According to DFT (PBEsol), Ni on the Pt site (site 3 of 5) in orthorhombic CoPt5 (No. 38) (1-in-30 replacement) has an electronic density of states near the Fermi level (within about 0.4 eV) of 1.382 states/eV per atom, a near-E_F spin polarization of -34.38 %, a cell spin magnetic moment of 22.82 μ_B and a largest single-site spin moment (m_max) of 2.124 μ_B.